With DFT-HSE06, we obtain for ordered In0.8Ga0.2P (I-4, tetragonal) (remark: without LO-TO splitting) an ω_max(Γ) of 357 cm⁻¹.